We ran r2SCAN+rVV10 on CdCu2GeSe2Te2(11-1) [No. 5] (terminated by CuSe over CuTe and, on the other side, terminated by Ge over CdTeSe) and found that its average surface energy is 0.57 J m-2 and its mean tensile surface stress averaged over in-plane directions is 0.6 N/m.

When a (0001) slab of plutonium monosulphide (PuS) [No. 166] (terminated by Pu over S and, on the other side, terminated by S over Pu) is calculated with r²SCAN, the average surface energy is 1.63 J m-2 and the mean tensile surface stress averaged over in-plane directions is -0.4 N/m.

We ran r²SCAN on BaCuP3Si2(010) [No. 11] (terminated by SiP over SiP and, on the other side, terminated by BaCuP over SiP) and found that its average surface energy is 0.79 J m-2 and its mean tensile surface stress averaged over in-plane directions is 0.0 N/m.

We ran r2SCAN+rVV10 on ordered HgGe0.5Si0.5As2(110) [No. 82] (terminated by As over HgSi and, on the other side, terminated by As over HgGe) and found that its average surface energy is 0.65 J m-2 and its mean tensile surface stress averaged over in-plane directions is 0.8 N/m.

We ran r²SCAN on CsCl-type CdSm(100) [No. 221] (terminated by Sm over Cd and, on the other side, terminated by Cd over Sm) and found that its average surface energy is 1.11 J m-2 and its mean tensile surface stress averaged over in-plane directions is 1.1 N/m.

When Pt5Sr(10-11) [No. 191] (terminated by half a plane of Pt over Pt and Pt and, on the other side, terminated by half a plane of Pt over SrPt2) is calculated with r²SCAN, the average surface energy is 1.75 J m-2 and the mean tensile surface stress averaged over in-plane directions is 1.7 N/m.

We ran r²SCAN on Heusler GeMnNi2(100) (terminated by 2 Ni over MnGe and, on the other side, terminated by MnGe over 2 Ni) and found that its average surface energy is 1.83 J m-2 and its mean tensile surface stress averaged over in-plane directions is 2.7 N/m.

When the (10-10) surface of epsilon-NiIn [P6/mmm] (ending in In over 2 Ni and, on the other side, ending in NiIn over In) is calculated with r²SCAN, the average surface energy is 1.36 J m-2 and the mean tensile surface stress averaged over in-plane directions is 0.5 N/m.

We ran r²SCAN on Ni4Sb4Ti3(110) [No. 121] (terminated by Ni over Ti2Sb2 and, on the other side, terminated by TiNi2Sb2 over Ni) and found that its average surface energy is 1.65 J m-2 and its mean tensile surface stress averaged over in-plane directions is 1.1 N/m.

We ran r²SCAN on Ca3GaO(210) [No. 221] (terminated by half a plane of Ca2O over CaGa) and found that its average surface energy is 0.96 J m-2 and its mean tensile surface stress averaged over in-plane directions is 0.4 N/m.

We ran r²SCAN on B6Co20V3(110) [No. 225] (terminated by V3Co6B2 over Co and, on the other side, terminated by Co over 4 Co) and found that its average surface energy is 2.82 J m-2 and its mean tensile surface stress averaged over in-plane directions is 1.7 N/m.

We ran r²SCAN on the (10-10) surface of Ca2PdAuAs2 [P-6m2] (ending in PdAs over AuAs and, on the other side, ending in 2 Ca over AuAs) and found that its average surface energy is 1.08 J m-2 and its mean tensile surface stress averaged over in-plane directions is 1.3 N/m.

When AuLa2Rh(001) [No. 38] (terminated by Au over La and, on the other side, terminated by Rh over La) is calculated with r²SCAN, the average surface energy is 0.83 J m-2 and the mean tensile surface stress averaged over in-plane directions is 0.9 N/m.

We ran r2SCAN+rVV10 on MgSb4Te7(0001) [No. 164] (terminated by Te over Sb, Te and Mg and, on the other side, terminated by Te over Sb, Te and Sb) and found that its average surface energy is 0.16 J m-2, its cleavage energy Ecl is 20.4 meV/Å^2 and its mean tensile surface stress averaged over in-plane directions is 0.2 N/m.

We ran r²SCAN on N4Ti3V(100) [No. 221] (terminated by TiVN2 over Ti2N2 and, on the other side, terminated by Ti2N2 over TiVN2) and found that its average surface energy is 1.51 J m-2 and its mean tensile surface stress averaged over in-plane directions is 4.5 N/m.

We ran r2SCAN+rVV10 on AsGaGeS(0001) [No. 156] (terminated by S over Ga and, on the other side, terminated by As over Ge) and found that its average surface energy is 0.13 J m-2, its cleavage energy Ecl is 16.5 meV/Å^2 and its mean tensile surface stress averaged over in-plane directions is 0.1 N/m.

We ran r²SCAN on C2Sc3Sn2Zr(10-10) [No. 156] (terminated by Sn (out of Sc2Sn) over ScZr (out of ScZrSn) and 2 C and, on the other side, terminated by Sn (out of ScZrSn) over 2 Sc (out of Sc2Sn) and 2 C) and found that its average surface energy is 1.34 J m-2 and its mean tensile surface stress averaged over in-plane directions is 1.5 N/m.

When AgCuInY(111) [No. 216] (terminated by Ag over In and, on the other side, terminated by Y over Cu) is calculated with r²SCAN, the average surface energy is 1.26 J m-2 and the mean tensile surface stress averaged over in-plane directions is 2.8 N/m.

When Cu5S7Sn2(001) [No. 5] (terminated by half a plane of Cu over S) is calculated with r²SCAN, the average surface energy is 0.52 J m-2 and the mean tensile surface stress averaged over in-plane directions is -0.1 N/m.

When the (0001) surface of YZn5 [P6/mmm] (ending in YZn2 over 3 Zn and, on the other side, ending in 3 Zn over YZn2) is calculated with r²SCAN, the average surface energy is 1.33 J m-2 and the mean tensile surface stress averaged over in-plane directions is 2.8 N/m.

We ran r²SCAN on K8Na3Tl13(10-11) [No. 166] (terminated by Na over 2 K and, on the other side, terminated by 2 K over Tl) and found that its average surface energy is 0.29 J m-2 and its mean tensile surface stress averaged over in-plane directions is 0.1 N/m.

When N4O2Ti9(0001) [No. 165] (terminated by N over 3 Ti and N and, on the other side, terminated by O over 3 Ti) is calculated with r²SCAN, the average surface energy is 2.64 J m-2 and the mean tensile surface stress averaged over in-plane directions is 0.4 N/m.

We ran r²SCAN on the (0001) surface of BaNb10SiO19 [P63] (ending in half a plane of Ba over 3 O) and found that its average surface energy is 1.38 J m-2, its energy of filled surface states above the top of the valence band is 0.19 eV, its empty surface state depth below EC is 0.18 eV and its mean tensile surface stress averaged over in-plane directions is -0.1 N/m.

We ran r²SCAN on O8SnTi3(011) [No. 71] (terminated by 2 O over 2 Ti and, on the other side, terminated by 2 O over TiSn) and found that its average surface energy is 1.01 J m-2 and its mean tensile surface stress averaged over in-plane directions is 0.2 N/m.

When ordered Hg0.75Cd0.25Se(100) [No. 31] (terminated by HgCdSe2 over Hg2Se2 and, on the other side, terminated by Hg2Se2 over HgCdSe2) is calculated with r2SCAN+rVV10, the average surface energy is 0.31 J m-2 and the mean tensile surface stress averaged over in-plane directions is 0.2 N/m.

When the (001) surface of Cs3NpO2Cl4 [C2/c] (ending in half a plane of Cs over CsOCl) is calculated with r2SCAN+rVV10, the average surface energy is 0.28 J m-2, the energy of filled surface states above the top of the valence band is 0.22 eV and the mean tensile surface stress averaged over in-plane directions is 0.1 N/m.

When the (011) surface of BeSiAsP [I212121] (ending in half a plane of As over Be) is calculated with r²SCAN, the average surface energy is 1.25 J m-2, the empty surface state depth below EC is 0.36 eV and the mean tensile surface stress averaged over in-plane directions is 3.0 N/m.

We ran r²SCAN on AgGe2PdSr(001) [No. 119] (terminated by half a plane of Sr over Ge) and found that its average surface energy is 1.08 J m-2 and its mean tensile surface stress averaged over in-plane directions is 0.2 N/m.

When B2 HoRh(100) (terminated by Ho over Rh and, on the other side, terminated by Rh over Ho) is calculated with r²SCAN, the average surface energy is 2.07 J m-2 and the mean tensile surface stress averaged over in-plane directions is -0.9 N/m.

When Al4Ba7Sb9(110) [No. 59] (terminated by Ba over Sb and, on the other side, terminated by Al over Sb) is calculated with r2SCAN+rVV10, the average surface energy is 0.68 J m-2 and the mean tensile surface stress averaged over in-plane directions is 0.2 N/m.

We ran r²SCAN on B6GaO18ScSr6(02-21) [No. 148] (terminated by O over O (out of 3 O) and Sr and, on the other side, terminated by 2 O (out of 3 O) over B) and found that its average surface energy is 1.05 J m-2 and its mean tensile surface stress averaged over in-plane directions is 0.6 N/m.

We ran r²SCAN on the (101) surface of Mg2SnGeP4 [I-4] (ending in half a plane of P over Mg, P and Sn and, on the other side, ending in half a plane of P over Mg) and found that its average surface energy is 0.91 J m-2, its energy of filled surface states above the top of the valence band is 0.61 eV, its empty surface state depth below EC is 0.60 eV and its mean tensile surface stress averaged over in-plane directions is 1.4 N/m.